monoclinic Co3TiS5 in P2_1/c, NM calculation
functional: r2SCAN+rVV10
average volume per atom: 14.3 Å³/atom

Sr2IrO5 in Pna21
functional: r2SCAN
compression modulus: 99 GPa

orthorhombic NiWSiO6 in Pna2_1
functional: r2SCAN+U
mass density: 6.15 g/cm3
decomposition energy (negative if stable): 87 meV/atom

orthorhombic FeCo2Ga4 in Cmmm
functional: r2SCAN
magnetic moment per atom: 0.13 μB/atom